Within HSE06-D3(BJ)//r2SCAN+rVV10, the reaction N-H* + Ru(tmm)(CO)3 → N-Ru(CO)3(tmm·H)* (Ru(tmm)(CO)3 = tricarbonyl(trimethylenemethane)ruthenium) at a full inhibitor layer of butylamine (bound by BuNH2 → C4H11N*; 1.7 per nm²), less one molecule per cell, on amorphous Si3N4 film surface with NH2 and NH site densities of 4.3 and 4.3 nm⁻², respectively (1.16 nm² cell) (remark: not checked against measurements; its edge-sharing tetrahedra may be unusually reactive; one patch of a glass that a learned potential made; the slab has a lower form) is found to have a final-state energy with products adsorbed, relative to reactants at infinite separation of -0.06 eV.
Within RPBE//rev-vdW-DF2, the fragmentation of surface-bound Al(iPr-amd)(C2H5) into Al(C2H5) and iPr-amd adsorbates on the (110) face of CoAl (Al/Co-terminated) (iPr-amd: N,N'-diisopropylacetamidinate) (remark: this method puts whole depositions too far uphill) is found to have an energy change of the surface reaction, each species adsorbed on its own of 0.36 eV.
Within r2SCAN+rVV10//rev-vdW-DF2, the reaction MoCl4* + H* → MoCl3* + HCl* on Mo(110) (remark: this method puts whole depositions too far uphill) is found to have an energy change of the surface reaction, each species adsorbed on its own of 2.93 eV.
the cleavage of chain-like *C6 into *CCCC and *C2 on the (111) facet of Ir (chain-C6: a chain of bare carbon atoms) was studied in RPBE//rev-vdW-DF2 (remark: not checked against measurements), where its energy change of the surface reaction, each species adsorbed on its own equals 0.94 eV.